Within DFT (r2SCAN), HfTaB4 (P6/mmm) is found to have a bare plasma frequency ωpl of 7.38 eV, a r.m.s. Fermi speed of 9.76 ×10⁵ m/s, a ρλ of 8.98 ×10⁻¹⁶ Ω m², a ħω_p,min of 7.11 eV, a largest principal plasma frequency of 7.51 eV and a ρλ product along the best axis of 8.60 ×10⁻¹⁶ Ω m².

TaRhIr2 (P4/mmm) was studied in DFT (r2SCAN), where its bare plasma frequency ωpl equals 5.40 eV, its r.m.s. Fermi speed equals 6.98 ×10⁵ m/s, its ρλ equals 12.4 ×10⁻¹⁶ Ω m², its ħω_p,min equals 5.19 eV, its largest principal plasma frequency equals 5.50 eV and its ρλ product along the best axis equals 12.0 ×10⁻¹⁶ Ω m².

Within DFT (r2SCAN), NiIr2Zn8 (Immm) is found to have a bare plasma frequency ωpl of 4.76 eV, a r.m.s. Fermi speed of 6.40 ×10⁵ m/s, a ρλ of 14.8 ×10⁻¹⁶ Ω m², a ħω_p,min of 3.11 eV, a largest principal plasma frequency of 6.29 eV and a ρλ product along the best axis of 8.72 ×10⁻¹⁶ Ω m².

Within DFT (r2SCAN), Fe4Ni15Ge (P4/mmm) is found to have a bare plasma frequency ωpl of 4.55 eV, a r.m.s. Fermi speed of 3.82 ×10⁵ m/s, a ρλ of 12.7 ×10⁻¹⁶ Ω m², a ħω_p,min of 3.99 eV, a largest principal plasma frequency of 4.80 eV and a ρλ product along the best axis of 11.1 ×10⁻¹⁶ Ω m².

Within DFT (r2SCAN), CaY3Mg2 (P4/mmm) is found to have a bare plasma frequency ωpl of 1.98 eV, a r.m.s. Fermi speed of 2.09 ×10⁵ m/s, a ρλ of 28.9 ×10⁻¹⁶ Ω m², a ħω_p,min of 1.78 eV, a largest principal plasma frequency of 2.08 eV and a ρλ product along the best axis of 26.7 ×10⁻¹⁶ Ω m².

Mn2Zn5 (C2/c) was studied in DFT (r2SCAN), where its bare plasma frequency ωpl equals 3.08 eV, its r.m.s. Fermi speed equals 3.65 ×10⁵ m/s, its ρλ equals 20.6 ×10⁻¹⁶ Ω m², its ħω_p,min equals 2.82 eV, its largest principal plasma frequency equals 3.43 eV and its ρλ product along the best axis equals 17.7 ×10⁻¹⁶ Ω m².

Within DFT (r2SCAN), MoCu4 (I4/mmm) is found to have a bare plasma frequency ωpl of 6.50 eV, a r.m.s. Fermi speed of 7.23 ×10⁵ m/s, a ρλ of 9.21 ×10⁻¹⁶ Ω m², a ħω_p,min of 4.53 eV, a largest principal plasma frequency of 7.28 eV and a ρλ product along the best axis of 7.52 ×10⁻¹⁶ Ω m².

Within DFT (r2SCAN), SrZn2Ga2 (I4/mmm) is found to have a bare plasma frequency ωpl of 6.56 eV, a r.m.s. Fermi speed of 9.60 ×10⁵ m/s, a ρλ of 11.4 ×10⁻¹⁶ Ω m², a ħω_p,min of 5.61 eV, a largest principal plasma frequency of 6.99 eV and a ρλ product along the best axis of 10.1 ×10⁻¹⁶ Ω m².

Within DFT (r2SCAN), Ru4ZnAl5 (P4/mmm) is found to have a bare plasma frequency ωpl of 5.48 eV, a r.m.s. Fermi speed of 5.22 ×10⁵ m/s, a ρλ of 10.3 ×10⁻¹⁶ Ω m², a ħω_p,min of 3.74 eV, a largest principal plasma frequency of 6.17 eV and a ρλ product along the best axis of 7.97 ×10⁻¹⁶ Ω m².

ordered Zr0.5Ti0.5W2 (F-43m) was studied in DFT (r2SCAN), where its bare plasma frequency ωpl equals 4.66 eV, its r.m.s. Fermi speed equals 6.33 ×10⁵ m/s and its ρλ equals 15.8 ×10⁻¹⁶ Ω m².

Hf2ZrB6 (P6/mmm) was studied in DFT (r2SCAN), where its bare plasma frequency ωpl equals 4.61 eV, its r.m.s. Fermi speed equals 9.74 ×10⁵ m/s, its ρλ equals 23.0 ×10⁻¹⁶ Ω m², its ħω_p,min equals 4.56 eV, its largest principal plasma frequency equals 4.63 eV and its ρλ product along the best axis equals 22.7 ×10⁻¹⁶ Ω m².

HfZnAl (Imma) was studied in DFT (r2SCAN), where its bare plasma frequency ωpl equals 3.20 eV, its r.m.s. Fermi speed equals 3.62 ×10⁵ m/s, its ρλ equals 18.8 ×10⁻¹⁶ Ω m², its ħω_p,min equals 2.97 eV, its largest principal plasma frequency equals 3.33 eV and its ρλ product along the best axis equals 16.9 ×10⁻¹⁶ Ω m².

Within DFT (r2SCAN), TiRuPtZn (F-43m) is found to have a bare plasma frequency ωpl of 2.00 eV, a r.m.s. Fermi speed of 4.99 ×10⁵ m/s and a ρλ of 63.6 ×10⁻¹⁶ Ω m².

BaAu2Si (Pm) was studied in DFT (r2SCAN), where its bare plasma frequency ωpl equals 2.89 eV, its r.m.s. Fermi speed equals 6.42 ×10⁵ m/s, its ρλ equals 43.9 ×10⁻¹⁶ Ω m², its ħω_p,min equals 1.03 eV, its largest principal plasma frequency equals 3.88 eV and its ρλ product along the best axis equals 28.3 ×10⁻¹⁶ Ω m².

Ba3Pd2 (R-3c) was studied in DFT (r2SCAN), where its bare plasma frequency ωpl equals 2.04 eV, its r.m.s. Fermi speed equals 3.67 ×10⁵ m/s, its ρλ equals 46.4 ×10⁻¹⁶ Ω m², its ħω_p,min equals 1.82 eV, its largest principal plasma frequency equals 2.42 eV and its ρλ product along the best axis equals 34.1 ×10⁻¹⁶ Ω m².

Ti4GeC2S (P-6m2) was studied in DFT (r2SCAN), where its bare plasma frequency ωpl equals 3.31 eV, its r.m.s. Fermi speed equals 3.64 ×10⁵ m/s, its ρλ equals 17.6 ×10⁻¹⁶ Ω m², its ħω_p,min equals 2.80 eV, its largest principal plasma frequency equals 3.54 eV and its ρλ product along the best axis equals 15.7 ×10⁻¹⁶ Ω m².